First-principles data

Within HSE06, CaLa(O2)2F (Pnma) is found to have a frequency of the highest optical mode at Γ calculated with the HSE06 hybrid functional, neglecting LO–TO splitting of 946 cm-1, a Raman scattering efficiency of the strongest peak above 50 cm⁻¹ (HSE06) of 86.4 10⁻⁹ per cm and steradian, a total Raman scattering efficiency above 50 cm⁻¹ (HSE06, LO modes excluded) of 260.9 10⁻⁹ per cm and steradian, a fraction of the total integrated Raman intensity in the strongest peak (HSE06) of 33 % and a HSE06 Raman shift of the most intense line of 941 cm-1.